DFT (LDA) gives Au4CoCuSn2 (No. 107) (remark: doubtful: the cell and its end members may not have kept one structure) an energy of mixing from Au2CuSn and Au2CoSn in the P4mm structure of 20.96 meV/atom.